Q: What does r²SCAN ΔSCF give for a metal with a share of the trapped electrons at an O vacancy (charge 0) in amorphous InGaZnO4 of low density (5.53 g/cm³) (remark: not checked against measurements; a learned potential made the glass; some sites may ionize in a larger cell)?
A: The core-level Zn 2p binding-energy shift (relative to its element's mean in the defect-free film, mean over 11 sites where that is Zn) is 0.13 eV, the core-level Zn 2p binding-energy shift (relative to its element's mean in the defect-free film, lowest of 11 sites where that is Zn) is -0.34 eV, the core-level Zn 2p binding-energy shift (relative to its element's mean in the defect-free film, highest of 11 sites where that is Zn) is 0.57 eV, the scatter (1σ) of the core-level Zn 2p binding-energy shift (over 11 sites where that is Zn) is 0.29 eV, the core-level Zn 2p binding-energy shift (relative to its element's mean in the defect-free film, mean over the 5 sites where it's bonded to 2 O) is 0.36 eV and the core-level Zn 2p binding-energy shift (relative to its element's mean in the defect-free film, mean over the 6 sites where it's bonded to 3 O) is -0.07 eV.

Q: What does r²SCAN ΔSCF on r²SCAN+rVV10 geometries give for a C atom (in C7H11Ru; bonded to H, 2 C and Ru) of the adsorbed product of the step O-H* + Ru(EtCp)(dmpd) → O-Ru(dmpd)* + EtCpH (dmpd = 2,4-dimethylpentadienyl) on α-cristobalite SiO2(101) with 4.9 single silanols per nm² (coverage 0.61 per nm²) (remark: its lab check passed, but had no case like this; the product may have lower forms)?
A: The core-level C 1s binding energy (from the vacuum level of the adsorbate-free surface, calibrated to one measured line) is 290.62 eV.

Q: What does transition-state theory on optB88-vdW//r²SCAN+rVV10 give for the reaction [C5H7O2]* + HfCp2Me2 → Me* + [C5H7O2]Hf(C5H5)2Me* (HfCp2Me2 = bis(cyclopentadienyl)dimethylhafnium) at a full inhibitor layer of acetylacetone (enol) (bound by Hacac + OH* → C5H7O2* + H2O; 3.3 per nm²), less one molecule per cell, on a-HfO<sub>2</sub> (6.7 OH/nm²) (1.19 nm² supercell, gas pressure 10 Pa) (remark: not checked against measurements; an unconfirmed saddle; one patch of a glass that a learned potential made; with estimated vibrations)?
A: The Arrhenius activation energy of the reaction from the adsorbed state (250 °C) is 1.41 eV, the log10 of the rate constant of the reaction from the adsorbed state in s⁻¹ (250 °C) is -2.3 and the log10 of the forward rate per site in s⁻¹, ignoring the reverse reaction (250 °C) is -9.3.

Q: What does optB88-vdW//rev-vdW-DF2 give for SiHN(C(CH3)(NCH3))(CH3) adsorbed on Ru(0001) (remark: the same calculation in rev-vdW-DF2 missed its lab check)?
A: The formation energy (against CH4(g), NH3(g), SiH4(g) and H2(g)) is 1.11 eV.